Calculated properties

Ti2BiSrO6 (Fm-3m)
functional: DFT (r2SCAN)
volume: 12.1 Å³ per atom

NiMg4O5 (P63/mmc)
functional: r2SCAN+U
formation energy: -2.65 eV per atom